First-principles data

rev-vdW-DF2//r2SCAN+rVV10 gives the reaction [C5H9O2]* + HfCl4 → Cl* + [C5H9O2]HfCl3* at a full inhibitor layer of pivalic acid (bound by tBuCOOH → C5H9O2* + ½ H2; 3.8 per nm²) on bare Ru(0001) (1.57 nm² cell) (remark: not checked against measurements; a product has no bond to the surface, and might desorb) a reaction energy to the adsorbed products, relative to the separated reactants of -1.62 eV.

optB88-vdW//rev-vdW-DF2 gives the reaction Mo(acac)* → Mo(CH3C(O)CHC(CH2)O)* + H* on Mo(111) (acac: acetylacetonate) (remark: this method puts whole depositions too far uphill) a reaction energy with each species adsorbed separately of -0.57 eV.

rev-vdW-DF2//r2SCAN+rVV10 gives the reaction O-H* + Ru(tmm)(CO)3 → O-Ru(CO)3(tmm·H)* (Ru(tmm)(CO)3 = tricarbonyl(trimethylenemethane)ruthenium) at a full inhibitor layer of butanal (bound by butanal + H* → C4H9O*; 3.0 per nm²), less one molecule per cell, on hydroxylated m-ZrO₂(-111) slab carrying 4.5 bridging OH per nm² (lateral cell area: 1.33 nm²) (remark: not checked against measurements) a reaction energy to the adsorbed products, relative to the separated reactants of -0.28 eV.

HSE06-D3(BJ)//r2SCAN+rVV10 predicts that the etch step *NH + HBr(g) → Br (held as an anion, near the surface but with no covalent bond to it) + *NH-H (HBr splitting its H-Br bond) on AlN(10-10), with one NH2 on each top Al and one H on each top N (0.93 nm² cell) (remark: not checked against measurements; other bonds change too) has an energy change from the separated reactants to the product of -1.78 eV.

ωB97M-V//r2SCAN+rVV10 predicts that the reaction [C2H2N3]* + Ru(tmm)(CO)3 → [C2H2N3]Ru(tmm)(CO)2* + CO (Ru(tmm)(CO)3 = tricarbonyl(trimethylenemethane)ruthenium) at a full inhibitor layer of 1,2,4-triazole (bound by triazole + OH* → C2H2N3* + H2O; 3.4 per nm²), less one molecule per cell, on a-SiO₂ slab with 4.1 surface OH per nm² (lateral cell area: 1.45 nm²) (remark: not checked against measurements; one patch of a glass that a learned potential made; the slab has a lower form) has a reaction energy to the adsorbed products, relative to the separated reactants of 0.11 eV and an E(separated products) − E(separated reactants) of 0.33 eV.

rev-vdW-DF2 predicts that the reaction CCCCC* → CCCC* + C* on Rh(111) (remark: not checked against measurements) has a reaction energy with each species adsorbed separately of -0.23 eV.

rev-vdW-DF2 predicts that the reaction Ni(cyclo[CCHCHCHCH])(CH2CHCH2)* → Ni(CH2CHCH2)* + cyclo[CCHCHCHCH]* on Ni-terminated δ-Ni2Si(100) (axes b < a < c) (remark: this method puts whole depositions too far uphill) has a reaction energy with each species adsorbed separately of 0.39 eV.

rev-vdW-DF2//r2SCAN+rVV10 gives the reaction MoCl5 → MoCl4* + Cl* at a full inhibitor layer of butyl(dimethylamino)dimethylsilane (bound by SiMe2(nBu)(NMe2) → SiC8H20N* + ½ H2; 2.0 per nm²), less one molecule per cell, on bare W(110) slab (lateral cell area: 1.48 nm²) (remark: not checked against measurements; other bonds change too) a reaction energy to the adsorbed products, relative to the separated reactants of -6.34 eV.

optB88-vdW//r2SCAN+rVV10 gives the reaction B2H6 → B2H5* + H* (opening one of the surface's Si-Si bonds) on Cl/Si(100)-(2×1) at one Cl per dimer atom (lateral cell area: 1.18 nm²) (remark: not checked against measurements) a reaction energy to the adsorbed products, relative to the separated reactants of 0.80 eV.

HSE06-D3(BJ)//r2SCAN+rVV10 predicts that the reaction SiMe3(OMe) → SiMe3* + OMe* (with further changes of bonds; SiMe3(OMe) = methoxytrimethylsilane) on a-HfO₂ slab with 6.7 surface OH per nm² (lateral cell area: 1.19 nm²) (remark: not checked against measurements; one patch of a glass that a learned potential made; other bonds change too) has a reaction energy to the adsorbed products, relative to the separated reactants of -1.53 eV.

HSE06-D3(BJ)//r2SCAN+rVV10 predicts that the reaction Mo(CO)6 → Mo(CO)5* + CO at a full inhibitor layer of methanethiol (bound by MeSH + OH* → CH3S* + H2O; 4.5 per nm²) on a-Al₂O₃ slab with 7.2 surface OH per nm² (lateral cell area: 1.11 nm²) (remark: not checked against measurements; one patch of a glass that a learned potential made; the slab has a lower form) has a reaction energy to the adsorbed products, relative to the separated reactants of 1.14 eV and an E(separated products) − E(separated reactants) of 1.34 eV.

HSE06-D3(BJ)//r2SCAN+rVV10 gives the reaction [C4H9S]* + HfCl4 → Cl* + [C4H9S]HfCl3 at a full inhibitor layer of butanethiol (bound by BuSH + OH* → C4H9S* + H2O; 4.1 per nm²), less one molecule per cell, on amorphous MoO₃, OH coverage 4.1 nm⁻² (native MoOx model) (lateral cell area: 1.46 nm²) (remark: not checked against measurements; one patch of a glass that a learned potential made) an E(separated products) − E(separated reactants) of 0.85 eV.

rev-vdW-DF2//r2SCAN+rVV10 predicts that the etch step *In + *PH2 + HF(g) → *In-F + PH3(g) (HF turning PH2 into PH3; once the site has reacted with 1 HF) on InP(100)-(2×2), ending in P dimers with one H each (lateral cell area of 1.39 nm²) (remark: not checked against measurements; the product is barely a minimum) has an energy of the adsorbed product state with respect to the separated reactants of -0.02 eV.